* sodium manganese trifluoride (space group #221): PET-OMat-S (machine-learned potential) Debye temperature (elastic) 381.4 K
* WZ gallium arsenide: r²SCAN Debye temperature (elastic) 346.1 K; vs expt.: GaAs (cubic, F-43m): Debye temperature 344 K
* SnSi5 (space group #44): GFN1-xTB (tight binding) Debye temperature (elastic) 416.6 K
* CaZrSb2 (space group #166): BLYP Debye temperature (elastic) 249.9 K
* Ga3NAs2 (space group #156): GGA-PBE Debye temperature (elastic) 315.2 K
* CsCl-type VFe: GGA-PBEsol Debye temperature (elastic) 423.8 K
* LiBSiS4 (space group #82): GGA-PBEsol Debye temperature (elastic) 417.6 K
* Y3AlN4 (space group #65): GGA-PBEsol Debye temperature (elastic) 606.2 K
* InGa5PAs5 (space group Cm): GFN1-xTB (tight binding) Debye temperature (elastic) 280.2 K
* SrCaZr2O6 (space group #65): rigid-ion Morse (force field) Debye temperature (elastic) 619.2 K
* InScN2 (space group #8): GGA-PBEsol Debye temperature (elastic) 396.1 K
* copper gallium telluride (space group #123): PET-MAD-S 1.6 (machine-learned potential) Debye temperature (elastic) 233.6 K; vs expt.: CuGaTe2 (chalcopyrite, I-42d): Debye temperature 183 K
* GaAl4As5 (space group #8): MACE-MPA-0 (machine-learned potential) Debye temperature (elastic) 347.7 K
* CdMnO2 (space group C2/m): GGA-PBE Debye temperature (elastic) 358.3 K
* ZrMoCN (space group #160): LDA Debye temperature (elastic) 695.1 K
* ScTaGa2 (space group #31): PET-OMat-S (machine-learned potential) Debye temperature (elastic) 334.0 K